Calculated properties

With PBE0-D3(BJ)/SMD//B3LYP-D4 with no outer waters, we obtain for the aqueous conversion of [Zn(CH2N5)2(H2O)4] (octahedral, singlet, ligand bound by 2 ring N) to [Zn(CH2N5)2(H2O)3] (trigonal bipyramidal, singlet, ligand bound by 2 ring N) (balanced by liquid water; ligand, in any protonation state: 5-aminotetrazolate) (remark: not checked against measurements) a ΔG° at 25 °C of -6.7 kJ mol⁻¹. Calculations on a free-standing (001) nanofilm (thickness 1.19 nm) of platinum monosilicide in Pnma (16-atomic-layer slab, Si-terminated on both sides, unrelaxed spacing of 0.66 Å to the subsurface Pt layer) with PBEsol on rescaled r2SCAN geometries (remark: not checked against measurements) yield an E − E_bulk per atom at 0 K of 0.270 eV atom⁻¹ and an excess energy per unit nominal surface area at 0 K of 1.72 J m-2.